First-principles data

Calculations on a surface Rh atom (bonded to 9 Rh, and to N of the adsorbate; 0.1 Å above the adsorbate-free surface's top heavy atom) beside reacted SiH(NMe2)3 (split into C6H18N3Si (on Rh) and H (on Rh)) on Rh(111) (clean surface) (at a coverage of 1.01/nm²) with r2SCAN+rVV10 (remark: other products may be lower) yield a d_min(Rh–Rh) of 2.65 angstrom, a longest Rh-Rh bond distance of 2.78 angstrom and a r(Rh_surf–N_ads) of 2.18 angstrom.